Computed values

RPBE//r2SCAN+rVV10 predicts that the etch step (*Si)2SiCl2 + HF(g) → (*Si)SiCl2F + *SiH (HF breaking the Si-Si back bond; once the site has reacted with 1 Cl2) on (100) silicon with a 2×1 dimer reconstruction and every dimer atom singly Cl-terminated (1.18 nm² cell) (remark: r2SCAN+rVV10 missed its lab check on barriers; includes the strain of a crowded layer) has an energy barrier from the adsorbed reactants to the transition state of 1.44 eV, a ΔE‡ measured from the separated reactants of 1.50 eV, an E_a (reverse) of 2.80 eV and an overall E_a (max. rise from any state to a later state) of 1.50 eV.
HSE06-D3(BJ)//r2SCAN+rVV10 with a ωB97M-V cluster correction predicts that the etch step (*O)3SiF + ClF3(g) → (*O)2SiF2 + *OClF2 (ClF3 breaking the Si-O back bond) on a-SiO₂ with 4.1 surface OH sites per nm² (at the Si that starts bonded to F at 1.59, O at 1.60, O at 1.61 and O at 1.63 Å, whose 1.63 Å bond breaks, 1.45 nm² cell) (remark: r2SCAN+rVV10 missed its lab check on barriers; a lower path may exist; one patch of a glass that a learned potential made; one site of one small amorphous model; the reference surface relaxed to a lower form; the surface is metastable, as it has a lower form) has an energy barrier from the adsorbed reactants to the transition state of 1.02 eV, a ΔE‡ measured from the separated reactants of 0.45 eV, an E_a (reverse) of 1.60 eV and an overall E_a (max. rise from any state to a later state) of 1.02 eV.
RPBE//r2SCAN+rVV10 gives the reaction Ge2H6(g) → GeH3* + GeH3* (dissociative adsorption; GeH3 goes to the Ge atom and GeH3 to the Si atom) at the two atoms of one dimer (bare Ge and bare Si) on H-terminated Ge(001)-(2×1) except at the reaction site (2.56 nm² cell) (remark: r2SCAN+rVV10 missed its lab check on barriers) an activation barrier from the adsorbed state of 0.65 eV, an apparent barrier referenced to separated reactants of 0.84 eV and an energetic span of the reaction path (largest rise from any state to a later one) of 0.84 eV.